Calculated properties

compound & system & method & remark & result \\
\hline
amorphous InGaZnO$_{4}$ (a-InGaZnO$_{4}$) & Ga atom (bonded to 4 O; 2.81 Å from the defect) at interstitial H (charge +1; as a hydroxyl; nearest metals In at 2.4 Å, In at 2.7 Å, Zn at 2.8 Å, Ga at 2.8 Å and In at 2.9 Å) & LAK on r2SCAN geometries & such values missed their lab check; a learned potential made the glass & quadrupole interaction constant C_Q of the ⁷¹Ga nucleus 9.9 MHz \\
amorphous In-Ga-Zn-O (In:Ga:Zn = 2:1:1) & Ga atom (bonded to 5 O at 1.87 to 2.03 Å), defect-free quenched configuration #4 & r²SCAN & such values missed their lab check; a learned potential made the glass & quadrupole interaction constant C_Q of the ⁷¹Ga nucleus -6.1 MHz; EFG asymmetry parameter η 0.80 \\
amorphous In-Ga-Zn-O (In:Ga:Zn = 2:2:1) & Ga atom (bonded to 5 O; 3.92 Å from the defect) at interstitial H (charge -1; as H on metal; nearest metals In at 1.9 Å, In at 2.0 Å, In at 2.8 Å, In at 3.1 Å and In at 3.4 Å) & HSE06 on r2SCAN geometries & such values missed their lab check; a learned potential made the glass; usually not the lowest form at this charge & quadrupole interaction constant C_Q of the ⁷¹Ga nucleus 15.0 MHz \\
amorphous In-Ga-Zn-O (In:Ga:Zn = 1:3:6) & Ga atom (bonded to 5 O at 1.84 to 2.34 Å), defect-free quenched configuration #1 & HSE06 on r2SCAN geometries & such values missed their lab check; a learned potential made the glass; the sign means little, as η is near 1 & quadrupole interaction constant C_Q of the ⁷¹Ga nucleus -21.5 MHz \\
amorphous In-Ga-Zn-O (In:Ga:Zn = 1:3:2) & Ga atom (bonded to 4 O; 2.43 Å from the defect) at interstitial H (charge +1; as a hydroxyl; nearest metals Zn at 2.4 Å, Ga at 2.4 Å, In at 2.7 Å, Zn at 3.1 Å and In at 3.1 Å) & r²SCAN & such values missed their lab check; a learned potential made the glass & quadrupole interaction constant C_Q of the ⁷¹Ga nucleus -15.5 MHz; EFG asymmetry parameter η 0.40 \\
amorphous Ga2O3 & Ga atom (bonded to 4 O at 1.81 to 1.93 Å) (the lower in coupling of 2 such), defect-free, quenched sample 2 & r²SCAN & such values missed their lab check; a learned potential made the glass; the sign means little, as η is near 1 & quadrupole interaction constant C_Q of the ⁷¹Ga nucleus -19.7 MHz; EFG asymmetry parameter η 0.97 \\
amorphous oxide of In and Ga in the atomic ratio 1:5 & Ga atom (bonded to 5 O at 1.83 to 2.04 Å), defect-free quenched configuration #2 & r²SCAN & such values missed their lab check; a learned potential made the glass & quadrupole interaction constant C_Q of the ⁷¹Ga nucleus -17.6 MHz; EFG asymmetry parameter η 0.43 \\
amorphous oxide of Ga and Zn in the atomic ratio 5:1 & Ga atom (bonded to 4 O at 1.82 to 1.97 Å), defect-free quenched configuration #1 & LAK on r2SCAN geometries & such values missed their lab check; a learned potential made the glass & quadrupole interaction constant C_Q of the ⁷¹Ga nucleus 21.4 MHz \\
amorphous In-Ga-Zn-O (In:Ga:Zn = 1:2:1) & Ga atom (bonded to 4 O; 2.95 Å from the defect) at an O vacancy holding two H (charge 0; as two H on metals; the missing O was bonded to 1 In, 2 Ga and 1 Zn; nearest metals Zn at 1.9 Å, Ga at 2.0 Å, In at 2.2 Å, Ga at 3.0 Å and Ga at 3.2 Å) & LAK on r2SCAN geometries & such values missed their lab check; a learned potential made the glass; includes a lasting rearrangement of the glass & quadrupole interaction constant C_Q of the ⁷¹Ga nucleus 17.8 MHz \\
amorphous In-Ga oxide (In:Ga = 2:1) & Ga atom (bonded to 5 O; 3.81 Å from the defect) at an O vacancy holding one H (charge +1; as H on metal; the missing O was bonded to 2 In and 1 Ga; nearest metals Ga at 1.9 Å, In at 2.0 Å, In at 2.1 Å, Ga at 3.4 Å and In at 3.6 Å) & HSE06 on r2SCAN geometries & such values missed their lab check; a learned potential made the glass & quadrupole interaction constant C_Q of the ⁷¹Ga nucleus 19.0 MHz \\
amorphous oxide of Ga and Zn in the atomic ratio 2:1 & Ga atom (bonded to 4 O; 3.97 Å from the defect) at an O vacancy holding two H (charge 0; as two H on metals; the missing O was bonded to 3 Ga; nearest metals Ga at 1.9 Å, Ga at 2.0 Å, Ga at 2.4 Å, Ga at 3.3 Å and Ga at 3.4 Å) & HSE06 on r2SCAN geometries & such values missed their lab check; a learned potential made the glass & quadrupole interaction constant C_Q of the ⁷¹Ga nucleus -25.4 MHz \\
amorphous oxide of Ga and Zn in the atomic ratio 1:1 & Ga atom (with a share of the trapped electrons; neighbours O at 1.88, 1.92 and 2.00 Å; nearest metal Ga at 2.41 Å; 2.68 Å from the defect) at interstitial H (charge -1; as a hydroxyl; nearest metals Ga at 2.4 Å, Ga at 2.5 Å, Zn at 2.5 Å, Ga at 2.7 Å and Ga at 2.9 Å) & LAK on r2SCAN geometries & such values missed their lab check; a learned potential made the glass; metals trap two of the electrons, and in HSE06 such forms are almost never as stable as charge +1; includes a lasting rearrangement of the glass & quadrupole interaction constant C_Q of the ⁷¹Ga nucleus -27.8 MHz; EFG asymmetry parameter η 0.65 \\
amorphous oxide of In and Ga in the atomic ratio 3:1 & Ga atom (bonded to 5 O; 2.86 Å from the defect) at interstitial H (charge +1; as a hydroxyl; nearest metals In at 2.8 Å, Ga at 2.9 Å, In at 2.9 Å, In at 3.1 Å and In at 3.1 Å) & r²SCAN & such values missed their lab check; a learned potential made the glass; includes a lasting rearrangement of the glass & quadrupole interaction constant C_Q of the ⁷¹Ga nucleus 7.4 MHz; EFG asymmetry parameter η 0.60 \\